Within MACE-MPA-0 (machine-learned potential), Sc2InGaO6 (P-6m2) is found to have a Voigt–Reuss–Hill shear modulus of 62.86 GPa, a VRH Young's modulus of 167.0 GPa, a single-crystal elastic constant C11 of 248.5 GPa, a single-crystal elastic constant C12 of 153.8 GPa, a single-crystal elastic constant C13 of 110.0 GPa and a single-crystal elastic constant C33 of 226.7 GPa. Within MACE-MPA-0 (machine-learned potential), LiPd2Sn (Fm-3m) is found to have a Voigt–Reuss–Hill shear modulus of 28.65 GPa, a VRH Young's modulus of 78.00 GPa, a single-crystal elastic constant C11 of 105.6 GPa, a single-crystal elastic constant C12 of 87.70 GPa, a single-crystal elastic constant C44 of 59.17 GPa and a Poisson's ratio (Voigt–Reuss–Hill average) of 0.361. Within MACE-MPA-0 (machine-learned potential), HoCoCd2Ga3 (P-4m2) is found to have a Voigt–Reuss–Hill shear modulus of 38.26 GPa, a VRH Young's modulus of 97.97 GPa, a single-crystal elastic constant C11 of 120.5 GPa, a single-crystal elastic constant C12 of 51.55 GPa, a single-crystal elastic constant C13 of 54.03 GPa and a single-crystal elastic constant C33 of 109.1 GPa. SiSn (Pmma) was studied in DFT-LDA (remark: doubtful), where its Voigt–Reuss–Hill shear modulus equals 34.15 GPa, its VRH Young's modulus equals 86.68 GPa, its Poisson's ratio (Voigt–Reuss–Hill average) equals 0.269, its theoretical Vickers hardness (H_v, empirical model) equals 5.156 GPa, its polycrystalline longitudinal sound velocity equals 4.841 km/s and its transverse sound velocity v_t of the polycrystalline aggregate equals 2.720 km/s. Within MACE-MPA-0 (machine-learned potential), InGaN2 (P4/mmm) (on the lattice of InScN2) is found to have a Voigt–Reuss–Hill shear modulus of 86.59 GPa, a VRH Young's modulus of 213.3 GPa, a single-crystal elastic constant C11 of 277.0 GPa, a single-crystal elastic constant C12 of 29.57 GPa, a single-crystal elastic constant C13 of 95.28 GPa and a single-crystal elastic constant C33 of 198.8 GPa. c-Si was studied in DFT (PBEsol), where its Voigt–Reuss–Hill shear modulus equals 61.22 GPa, its VRH Young's modulus equals 150.8 GPa, its single-crystal elastic constant C11 equals 156.2 GPa, its single-crystal elastic constant C12 equals 62.36 GPa and its single-crystal elastic constant C44 equals 73.17 GPa. As measured, it has a shear modulus of 66.6 GPa (isotropic aggregate from single-crystal elastic data), a Young's modulus of 165 GPa (bulk), a C11 of 167.4 GPa (diamond structure, elastic wave velocity), a C12 of 63.9 GPa (cubic, single crystal, 298 K) and a C44 of 79.6 GPa (single crystal, 298 K, adiabatic). KHgCl3 (Pm-3m) was studied in DFT (PBE), where its Voigt–Reuss–Hill shear modulus equals 8.77 GPa, its VRH Young's modulus equals 23.90 GPa, its single-crystal elastic constant C11 equals 46.93 GPa, its single-crystal elastic constant C12 equals 20.25 GPa, its single-crystal elastic constant C44 equals 6.58 GPa and its Poisson's ratio (Voigt–Reuss–Hill average) equals 0.363. Cd6S2Se3Te (P3m1) was studied in DFT-LDA, where its Voigt–Reuss–Hill shear modulus equals 15.64 GPa, its VRH Young's modulus equals 43.03 GPa, its single-crystal elastic constant C11 equals 79.00 GPa, its single-crystal elastic constant C12 equals 49.53 GPa, its single-crystal elastic constant C13 equals 42.42 GPa and its single-crystal elastic constant C33 equals 91.24 GPa. cadmoselite (CdSe) was studied in DFT-LDA, where its Voigt–Reuss–Hill shear modulus equals 14.73 GPa, its VRH Young's modulus equals 40.90 GPa and its relative energy vs. the sphalerite-type polymorph equals 2.02 meV/atom. As measured, it has a shear modulus of 15.3 GPa and a Young's modulus of 42 GPa. Ta3WSi8 (Immm) was studied in MACE-MPA-0 (machine-learned potential), where its Voigt–Reuss–Hill shear modulus equals 137.6 GPa and its VRH Young's modulus equals 340.3 GPa. RuCoPtAl3 (P4mm) was studied in PET-OMat-S (machine-learned potential), where its Voigt–Reuss–Hill shear modulus equals 87.06 GPa, its VRH Young's modulus equals 225.3 GPa, its single-crystal elastic constant C11 equals 252.9 GPa, its single-crystal elastic constant C12 equals 159.3 GPa, its single-crystal elastic constant C13 equals 123.9 GPa and its single-crystal elastic constant C33 equals 320.1 GPa. Within PET-MAD-S 1.6 (machine-learned potential), Zn5S3Te2 (R3m) is found to have a Voigt–Reuss–Hill shear modulus of 29.74 GPa, a VRH Young's modulus of 76.63 GPa, a single-crystal elastic constant C11 of 105.0 GPa, a single-crystal elastic constant C12 of 38.90 GPa, a single-crystal elastic constant C13 of 34.74 GPa and a single-crystal elastic constant C33 of 116.4 GPa. AgCu4NiSn2 (Pm) was studied in MACE-MPA-0 (machine-learned potential), where its Voigt–Reuss–Hill shear modulus equals 32.65 GPa, its VRH Young's modulus equals 88.90 GPa, its Poisson's ratio (Voigt–Reuss–Hill average) equals 0.361, its polycrystalline longitudinal sound velocity equals 4.056 km/s, its transverse sound velocity v_t of the polycrystalline aggregate equals 1.890 km/s and its θ_D from elastic constants equals 257.2 K. Within r²SCAN+rVV10, ZrNi3 (Pm-3m) (on the lattice of TiNi3) is found to have a Voigt–Reuss–Hill shear modulus of 110.9 GPa, a VRH Young's modulus of 297.1 GPa, a single-crystal elastic constant C11 of 424.9 GPa, a single-crystal elastic constant C12 of 251.0 GPa, a single-crystal elastic constant C44 of 130.5 GPa and a largest local magnetic moment (spin contribution) of 0.000 μB. Within PET-MAD-S 1.6 (machine-learned potential), TaSi4CGe4 (R3m) is found to have a Voigt–Reuss–Hill shear modulus of 33.73 GPa, a VRH Young's modulus of 89.25 GPa, a single-crystal elastic constant C11 of 119.4 GPa, a single-crystal elastic constant C12 of 44.34 GPa, a single-crystal elastic constant C13 of 68.67 GPa and a single-crystal elastic constant C33 of 184.2 GPa. Within MACE-MPA-0 (machine-learned potential), Zn2InAl3O8 (R-3m) is found to have a Voigt–Reuss–Hill shear modulus of 83.08 GPa, a VRH Young's modulus of 214.6 GPa, a single-crystal elastic constant C11 of 291.1 GPa, a single-crystal elastic constant C12 of 113.7 GPa, a single-crystal elastic constant C13 of 97.65 GPa and a single-crystal elastic constant C33 of 345.1 GPa.